Crystal  Case  Functional  Remark  Result
interstitial H near the interfaces of the HfO₂/SiO₂/Si(001) structure  in amorphous SiO₂, 1.3 Å from interface 1 (SiO₂ on the top Si(001) surface), bonded to 1 Si for q = +1 and 1 Si for q = -1  HSE06  one site in one model; a metastable level; its rebonding leaves an atom further out short of a bond; this method missed its lab check; includes rebonding  vertical charge transition level above the Si VBM (charge 0 → -1) 1.26 eV; lattice relaxation energy following the vertical 0 → -1 transition 1.16 eV; configuration coordinate displacement ΔQ for the 0/-1 transition 18.7 amu^½ Å
V_O near the interfaces of a Hf₀.₅Zr₀.₅O₂/SiO₂ bilayer on Si(001)  Si(001)/a-SiO₂, lower interface (#4), 1.3 Å into the SiO₂, bonded to 2 Si  HSE06  one site in one model; a metastable level; this method missed its lab check  vertical charge transition level above the Si VBM (charge +2 → +1) 0.66 eV; lattice relaxation energy following the vertical +2 → +1 transition 0.45 eV; configuration coordinate displacement ΔQ for the +2/+1 transition 3.3 amu^½ Å
interstitial H near the interface of SiO2 on Si(111)  0.8 Å into the Si from interface 1, bonded to 2 Si at charge +1, bonded to 1 Si at charge -1  HSE06  one site in one model; a metastable level; this method missed its lab check  vertical charge transition level above the Si VBM (charge 0 → +1) 0.78 eV; lattice relaxation energy following the vertical 0 → +1 transition 0.28 eV; configuration coordinate displacement ΔQ for the +1/0 transition 2.2 amu^½ Å